According to r2SCAN+rVV10, the band of the bend of OH bonded to Si (the highest in wavenumber of 3 such; one mode per cell) at the reacting site before the step O-H* + Si(nPr)(OMe)3 → O-Si(nPr)(OMe)2* + MeOH on amorphous SiO2 with 4.1 OH per nm² (1.5 nm² cell) (remark: such values missed their lab check in r2SCAN+rVV10; one small patch, and a learned potential made the glass) has a harmonic vibrational wavenumber ν̃ of 1119 cm⁻¹ and a harmonic frequency ω of the deuterated analog (D for H) of 851 cm⁻¹. At the PBEsol at r2SCAN's lattice level, a substitutional N impurity at the O site (NO) in monoclinic HfO$_{2}$ [P2$_{1}$/c, no. 14] (charge +4, at a 3-fold site of O, C1 symmetry, local vibrational mode: the highest of 2) (remark: its lab check passed, but had no case like this) shows an ω$_{harm}$ of 1097 cm⁻¹. According to r2SCAN+rVV10, the band of the Si-H stretch of SiH bonded to three Si (3 modes per cell) at the reacting site before the step N-H* + HfCl4 → N-HfCl3* + HCl on Si(100)-(2×1):H,NH$_{2}$ (one of each per dimer, NH$_{2}$ at the same end of every dimer in a row) (1.2 nm² surface cell) has a mean harmonic wavenumber weighted by IR intensity of 2127 cm⁻¹, a fundamental frequency in the Morse oscillator model of 2045 cm⁻¹ and a harmonic frequency ω of the deuterated analog (D for H) of 1530 cm⁻¹. According to ωB97X-D3(BJ), gaseous WOS (name: oxosulfidotungsten) (remark: a ground state's spin is unsure) has a mode 1 harmonic frequency (3 modes sorted low to high) of 256 cm⁻¹, a mode 2 harmonic frequency (3 modes sorted low to high) of 584 cm⁻¹ and a mode 3 harmonic frequency (3 modes sorted low to high) of 1065 cm⁻¹. At the RPBE at r2SCAN's lattice level, a C–C defect pair (CSi–CSi) in β-Si$_{3}$N$_{4}$ [P6$_{3}$/m, no. 176] (charge -2, Cs symmetry, local vibrational mode: the 3rd highest of 3 found about its light atoms, in a phonon gap) (remark: its lab check passed, but had no case like this; further local modes may be missing; may lie within the host's longitudinal optical band) shows a vibrational wavenumber in the harmonic approximation using a cell with 84 sites and a single k point of 751 cm⁻¹. At the RPBE at r2SCAN's lattice level, a vacancy–H defect pair (V$_{Al}$–H$_{i}$) in AlN (charge -2, Cs symmetry, local vibrational mode: the 3rd highest of 3, a bend or wag of H across its bond to N) shows an ω$_{harm}$ of 973 cm⁻¹. According to rev-vdW-DF2, the band of the O-H stretch of hydrogen-bonded OH bonded to two Al and Mo (the higher in wavenumber of 2 such; one mode per cell) at the reacting site after the step O-H* + MoOCl4 → O-MoOCl3* + HCl on hydroxylated α-Al$_{2}$O$_{3}$(0001) surface with 15.3 bridging OH groups per nm² (1.4 nm² surface cell) (remark: such values missed their lab check in r2SCAN+rVV10; the product may have lower forms) has a harmonic vibrational wavenumber ν̃ of 3389 cm⁻¹. According to r2SCAN+rVV10, the band of the torsion of OH bonded to Ge (one mode per cell) at the reacting site after the step O-H* + HfCl4 → O-HfCl3* + HCl on Ge(100)-(2×1), with one OH and one H on each dimer, and every OH on the same side of the row (1.3 nm² cell) (remark: the product may have lower forms) has a harmonic vibrational wavenumber ν̃ of 376 cm⁻¹ and a harmonic frequency ω of the deuterated analog (D for H) of 273 cm⁻¹. At the PBEsol at r2SCAN's lattice level, a N–N defect pair (N$_{C}$–N$_{i}$) in 4H-SiC (4H polytype, charge 0, Cs symmetry, local vibrational mode: the 3rd highest of 5) shows an ω$_{harm}$ of 995 cm⁻¹. At the PBEsol at r2SCAN's lattice level, a Sn–O defect pair (Sn$_{Ga}$–O$_{i}$) in InGaZnO$_{4}$ [P2/m, no. 10] (Ga and Zn ordered in rows, charge -1, Cs symmetry, local vibrational mode: the 2nd highest of 2 found about its light atoms, mainly a stretch of Sn-O) (remark: its lab check passed, but had no case like this; further local modes may be missing) shows an ω$_{harm}$ of 707 cm⁻¹. According to r2SCAN+rVV10, the band of the Ga-H stretch of GaH bonded to three N (one mode per cell) at the reacting site after the step H2(g) → H* + H* (at an adatom and the nearest rest atom (bare Ga and bare Ga)) on clean GaN(0001)-2×2 with Ga adatoms (1.0 nm² surface cell) (remark: the product may have lower forms) has a harmonic vibrational wavenumber ν̃ of 1970 cm⁻¹, a fundamental frequency in the Morse oscillator model of 1899 cm⁻¹ and a harmonic frequency ω of the deuterated analog (D for H) of 1402 cm⁻¹.